Computed values

With r2SCAN, we obtain for N4Ti3W (Pm-3m) a magnetic moment of 0.00 μB/atom.